First-principles data

yttrium oxide nitrate hydroxide (No. 4) / r2SCAN / formation energy: -2.07 eV/atom
Ag₂ThF₆ (No. 71) / r2SCAN / formation energy: -2.96 eV/atom
CsIr(SO4)2 (C2/m) / r2SCAN / formation energy: -1.42 eV/atom
Sc₃AlO₆ (No. 148) / r2SCAN / formation energy: -3.72 eV/atom
MgPt₉Sb₂ (No. 123) / r2SCAN / formation energy: -0.34 eV/atom
CsAcHgS₃ (No. 11) / r2SCAN+rVV10 / formation energy: -1.50 eV/atom
Na₂CePrSe₄ (No. 10) / r2SCAN+rVV10 / formation energy: -1.95 eV/atom
magnesium orthoarsenate (No. 82) / r2SCAN / formation energy: -2.23 eV/atom; vs lab value: Mg3(AsO4)2 (phase not stated): formation enthalpy = -3059.8 kJ/mol (single crystal, 298.15 K)